First-principles data

dried amorphous SiO2, with strained, exposed Si and 1.4 free OH per nm², (tert-butyl)phosphine adsorbed, 1.45 nm² cell
functional: optB88-vdW//r2SCAN+rVV10
remark: not checked against measurements; one patch of a glass that a learned potential made; the slab has a lower form
molecular adsorption energy (negative if bound): -1.36 eV

bare W(110), H2O adsorbed on a full inhibitor layer of benzaldehyde (bound by benzaldehyde → C7H5O* + ½ H2; 2.0 per nm²), 1.48 nm² cell
functional: optB88-vdW//r2SCAN+rVV10
remark: r2SCAN+rVV10 missed its lab check on layers' densities and losses; includes a rearrangement of the surface
molecular adsorption energy (negative if bound): -0.33 eV